r²SCAN run on Sc₂Ni₆Si (P3̄m1) finished: ⟨V_Bader⟩(Sc) = 10.1 Å³, ⟨V_Bader⟩(Ni) = 13.7 Å³, ⟨V_Bader⟩(Si) = 12.6 Å³
r²SCAN run on RuCuGa₂ (P4/mmm) finished: hyperbolic window width = 0.00 eV, average interband ε₂ between 800 and 2500 nm = 19
r2SCAN+U run on RbSr₂Cr₂F₁₁ (I4/mmm) finished: number of 4p electrons per rubidium atom in filled states = 6.0, normalized first moment of the occupied Rb 4p projected density of states about the VBM = -8.49 eV, number of 3d electrons per chromium atom in filled states = 3.9, normalized first moment of the occupied Cr 3d projected density of states about the VBM = -2.02 eV, number of 2p electrons per fluorine atom in filled states = 5.7, normalized first moment of the occupied F 2p projected density of states about the VBM = -3.59 eV
r²SCAN run on La₂Ag₂Sn (Immm) finished: density of states at the Fermi level = 0.78 per eV per atom